Simulation summary

BEEF-vdW run on Ta2CrMn [P4/mmm] finished: calculated band-gap energy = 0.00 eV
WC run on InBNAs [R3m] (remark: doubtful: it includes the strain energy of another functional's geometry) finished: enthalpy of formation = -0.12 eV atom⁻¹
BEEF-vdW run on Hf3MgN4 [Pm-3m] finished: volume per atom = 11.4 Å3/atom
r2SCAN+rVV10 run on BeSrSbH [P3m1] finished: directionally averaged hole effective mass (harmonic mean) = 0.451 m₀
LAK run on Sn2TiZr5 [I4/mmm], sheared by +1.5% between the [001] and [110] axes finished: DOS within ~0.2 eV of E_F = 1.058 states/eV per atom, strain energy E_s = 1.282 meV per atom, shearing stress = 1.211 GPa
DFT-r2SCAN run on cubic perovskite BaMoO3 [Pm-3m], -1% uniaxial strain along [001] finished: calculated density = 7.115 g/cm3, nearest-neighbor distance averaged over all atoms = 2.179 Å, shortest center-to-vertex distance in the Ba coordination polyhedron = 2.846 Å, longest Ba–neighbour distance in the first coordination sphere = 2.865 Å, ⟨ε_⊥⟩ = 0.331 % [measured: unstrained BaMoO3 (cubic perovskite, Pm-3m): density 7.08 g/cm³ (theoretical density)]
DFT (LDA) run on PdPt3V2 [Pmm2] finished: DOS within ~0.4 eV of E_F = 0.763 states/eV per atom
HSE12 run on B19 PdTi, (100) biaxial strain, ε_∥ = +2.4%, ε_⊥ = 0 finished: DOS within ~0.2 eV of E_F = 0.693 states/eV per atom, mean Fermi velocity ⟨v_F⟩ = 4.021 10⁵ m/s, strain energy E_s = 19.53 meV per atom, average in-plane normal stress (+ tensile, − compressive) = 7.895 GPa
r2SCAN+rVV10 run on CaN2Cl2 [C2/m] finished: calculated band-gap energy = 6.08 eV
DFT (LDA) run on nickel disilicide [Fm-3m], +2.25% biaxial strain parallel to (110) finished: calculated band-gap energy = 0.00 eV
DFT-r2SCAN run on Cd3ZnSeTe3 [R3m] finished: frequency of the lowest Γ-point optical mode (negative values denote imaginary frequencies) = 24.34 cm^-1
DFT-PBEsol run on PtRuCuAl3 [Pmm2] finished: compression modulus = 143 GPa